MgCu2SiTe3S in Pc, monoclinic; PBEsol; energy of mixing from MgCu2SiS4 and MgCu2SiTe4 in the Pmn21 structure 23.27 meV/atom
ZrTiSe2Te2 in P2/m, monoclinic, free-standing 2D crystal, 3L; r²SCAN+D3(BJ); mean distance to the nearest neighbour 2.663 Å; height between the outermost atoms 16.60 Å; mean spacing of the layers 6.509 Å
Cd5ZnS4Se2 in Cm, neutral Cd vacancy (site 2 of 5), 24-atom cell; PBEsol (remark: doubtful: the moment doesn't fit the electron count, so bands are partly filled on this k-mesh); net spin moment of the cell 0.726 μB; largest spin moment on one atom 0.146 μB
La3Pt2Pd2Ge4 in Immm, orthorhombic; rev-vdW-DF2; density of states within about 0.4 eV of the Fermi level 0.662 states/eV per atom